Computed values

Formula, Space group, Case, Functional, Remark, Result
Ag2In2GaSn3, C222, "+2% biaxial strain in the (100) plane, other dimensions held", LDA, -, calculated bandgap 0.00 eV
Ag4Pb, No. 12, -, MS-PBEl, "doubtful: the cells may differ in a second way, such as a distortion that only some of them made, so their differences needn't come from the stated change", electronic DOS in a window of about ±0.2 eV centered on the Fermi energy 0.245 states/eV per atom
HfSn2SiO8, No. 71, -, SevenNet-0+D3(BJ) (machine-learned potential), -, V/N 11.3 Å³ per atom
CsHgSbCl6, No. 149, -, PBEsol, -, V/N 35.1 Å³ per atom